Simulation summary

CsRb2InBr4 (space group P2/m), +3.6% uniaxial strain along [010] by DFT (r2SCAN) (remark: without LO-TO splitting) => maximum zone-center phonon frequency (no LO-TO splitting) 102 cm-1